Computed values

Task: estimate the SevenNet-l3i5 (machine-learned potential) result for Si replacing B (Si_B) in calcite-type AlBO3 (1 of 8 replaced).
Answer: substitutional energy 1.60 eV

Task: estimate the PBE result for Bi replacing Hf (Bi_Hf) in δ-HfN (1 of 16 replaced).
Answer: a 4.576 Å, average of the 6 shortest interatomic distances from the doping site 2.382 Å and relative change in mean atomic volume 2.756 %

Task: estimate the r2SCAN+D3(BJ) result for neutral H at an interstitial site (H_i) in trigonal ordered GaTe0.25Se0.75 (P3m1, no. 156) (simulation box of 32 atoms).
Answer: largest displacement magnitude among host-lattice atoms 0.511 Å

Q: What does LDA give for a neutral W-site vacancy (V_W) in trigonal ordered Mo0.5W0.5S0.5Se1.5 (P3m1, no. 156) (simulation box of 24 atoms)?
A: The maximum local spin moment is 0.001 Bohr magnetons.

Task: estimate the PBE0 result for cubic Mg4TiN4 (P-43m, no. 215).
Answer: calculated widest DOS gap near the Fermi level EF 4.134 eV and calculated occupied-unoccupied gap 4.134 eV

Task: estimate the SCAN result for KNa4Ba (P-6m2).
Answer: N(E) within ~0.4 eV of EF 0.717 states/eV per atom

Q: What does PBEsol give for the (110) surface of Ni (Fm-3m) (8.6 Å film)?
A: The average nearest-neighbor distance is 2.384 Å, the film thickness measured between the outermost atomic centers is 7.163 Å and the minimum nearest-neighbour distance is 2.367 Å.

Task: estimate the PBEsol result for tetragonal CaB2C2 (I4/mcm, no. 140).
Answer: V/N 10.5 A^3/atom

Task: estimate the PBE result for the (11-20) surface plane of rhombohedral LiBiO3 (R-3c, no. 167) (slab thickness = 5.4 Å).
Answer: ionisation energy 7.16 eV

Q: What does PBE give for W substituting for Hf in Hf2GaSb3 (P-4m2) (12.5% W)?
A: The N(E) within ~0.4 eV of EF is 0.366 states/eV per atom.

Q: What does HSE06@PBE give for the (010) surface plane of monoclinic HfSnO4 (P21/m, no. 11) (slab thickness = 6.9 Å)?
A: The ionisation energy is 8.07 eV.

Task: estimate the LDA result for a two-dimensional (2D) nanosheet of monoclinic ordered AsSbSe1.5Te1.5 (Cm, no. 8) (2-layer stack) (remark: doubtful).
Answer: electron affinity χ 4.40 eV